TaF₄I + HI → TaF₃I₂ + HF (gas-phase protonolysis) by r2SCAN-D4//ωB97X-D3(BJ) (remark: the same calculation in ωB97M-V missed its lab check on transition metals' reaction enthalpies) → heat of reaction ΔH at 298 K 51.1 kJ mol⁻¹
the gas-phase ligand exchange MoO2(CH3)Br + Al(CH3)3 → MoO2(CH3)2 + Al(CH3)2Br by r2SCAN-D4//ωB97X-D3(BJ) (remark: not checked against measurements) → heat of reaction ΔH at 298 K -25.3 kJ mol⁻¹
VCl₄ + HCOOH → V(HCOO)Cl₃ + HCl (gas-phase protonolysis) by ωB97M-V//ωB97X-D3(BJ) (remark: this method missed its lab check on transition metals' reaction enthalpies) → heat of reaction ΔH at 298 K 17.4 kJ mol⁻¹, molar Gibbs energy change on reaction at 100 °C and a pressure of 1 bar 22.5 kJ mol⁻¹, molar Gibbs energy change on reaction at 200 °C and a pressure of 1 bar 23.6 kJ mol⁻¹, molar Gibbs energy change on reaction at 300 °C and a pressure of 1 bar 24.5 kJ mol⁻¹, molar Gibbs energy change on reaction at 400 °C and a pressure of 1 bar 25.3 kJ mol⁻¹
Ti(CH₃O)₃Br + CH₃OH → Ti(CH₃O)₄ + HBr (gas-phase protonolysis) by CCSD(T)//ωB97X-D3(BJ) (remark: the same calculation in ωB97M-V missed its lab check on transition metals' reaction enthalpies) → heat of reaction ΔH at 298 K 36.6 kJ mol⁻¹
ligand-exchange pathway from HfH₃I + AlH₃ to HfH₄ + AlH₂I in the gas phase by PBE0-D3(BJ)//ωB97X-D3(BJ) (remark: not checked against measurements) → heat of reaction ΔH at 298 K 51.0 kJ mol⁻¹
ligand-exchange pathway from PtF₆ + SiH₂Cl₂ to PtClF₅ + SiH₂ClF in the gas phase by CCSD(T)//ωB97X-D3(BJ) (remark: not checked against measurements; strong spin-orbit coupling is left out) → heat of reaction ΔH at 298 K -129.2 kJ mol⁻¹
ligand-exchange pathway from ScBr₃ + TiCl₄ to ScBr₂Cl + TiBrCl₃ in the gas phase by PW6B95-D3(BJ)//ωB97X-D3(BJ) (remark: not checked against measurements) → heat of reaction ΔH at 298 K -0.2 kJ mol⁻¹
HfHF₃ + H₂ → HfH₂F₂ + HF (gas-phase protonolysis) by PW6B95-D3(BJ)//ωB97X-D3(BJ) (remark: the same calculation in ωB97M-V missed its lab check on transition metals' reaction enthalpies) → heat of reaction ΔH at 298 K 221.0 kJ mol⁻¹
gas-phase protolysis Ru(C2H5)Cp(CO)2 + PH3 → Ru(PH2)Cp(CO)2 + C2H6 by ωB97M-V//ωB97X-D3(BJ) (remark: this method missed its lab check on transition metals' reaction enthalpies) → heat of reaction ΔH at 298 K -91.7 kJ mol⁻¹, molar Gibbs energy change on reaction at 100 °C and a pressure of 1 bar -94.2 kJ mol⁻¹, molar Gibbs energy change on reaction at 200 °C and a pressure of 1 bar -94.9 kJ mol⁻¹, molar Gibbs energy change on reaction at 300 °C and a pressure of 1 bar -95.5 kJ mol⁻¹, molar Gibbs energy change on reaction at 400 °C and a pressure of 1 bar -96.0 kJ mol⁻¹
ligand-exchange pathway from SnH(CH₃)₃ + BH₃ to SnH₂(CH₃)₂ + BH₂CH₃ in the gas phase by ωB97M-V//ωB97X-D3(BJ) (remark: not checked against measurements) → heat of reaction ΔH at 298 K -32.9 kJ mol⁻¹, molar Gibbs energy change on reaction at 100 °C and a pressure of 1 bar -40.6 kJ mol⁻¹, molar Gibbs energy change on reaction at 200 °C and a pressure of 1 bar -42.9 kJ mol⁻¹, molar Gibbs energy change on reaction at 300 °C and a pressure of 1 bar -45.2 kJ mol⁻¹, molar Gibbs energy change on reaction at 400 °C and a pressure of 1 bar -47.5 kJ mol⁻¹
ligand-exchange pathway from TaF₅ + SiCl(CH₃)₃ to TaClF₄ + SiF(CH₃)₃ in the gas phase by r2SCAN-D4//ωB97X-D3(BJ) (remark: not checked against measurements) → heat of reaction ΔH at 298 K -9.7 kJ mol⁻¹
RhH(PF₃)₄ + HCl → RhCl(PF₃)₄ + H₂ (gas-phase protonolysis) by r2SCAN-D4//ωB97X-D3(BJ) (remark: the same calculation in ωB97M-V missed its lab check on transition metals' reaction enthalpies) → heat of reaction ΔH at 298 K 4.1 kJ mol⁻¹
gas-phase oxidative addition MoHCp(CO)2 + HCl → MoH2CpCl(CO)2 by PBE0-D3(BJ)//ωB97X-D3(BJ) (remark: the same calculation in ωB97M-V missed its lab check on transition metals' reaction enthalpies) → heat of reaction ΔH at 298 K -123.8 kJ mol⁻¹